Task: estimate the DFT (LDA) result for Y2LuScTa4O16 in C2.
Answer: electron band mass 1.43 m_e

Q: What does DFT-r2SCAN give for InGaAlSb3 in Pm, monoclinic?
A: The electron band mass is 0.04 m_e.

Q: What does DFT-PBE give for Na6Mn2C2AsPO14 in Pm, monoclinic?
A: The electron band mass is 0.57 m_e.

Task: estimate the r2SCAN+D3(BJ) result for beta-GaS in P63/mmc, hexagonal.
Answer: electron band mass 0.57 m_e

Q: What does optB88-vdW give for ZrNCl in R-3m?
A: The electron band mass is 0.85 m_e.

Task: estimate the DFT-PBEsol result for ZnScGaO4 in Imma.
Answer: electron band mass 0.27 m_e

Task: estimate the PBE+D3(BJ) result for Bi2SSeTe in R3m (remark: doubtful: the gap is so narrow that the bands may be inverted).
Answer: electron band mass 0.14 m_e

Q: What does DFT-r2SCAN give for a 2D slab of LiSbO2 in P4mm, tetragonal (1 layer)?
A: The electron band mass is 0.34 m_e.